First-principles data

crystal, space group, functional, total magnetic moment per atom [μB per atom]
NaMn2O3(OH), "Pc, monoclinic", r²SCAN+U+rVV10, 0.00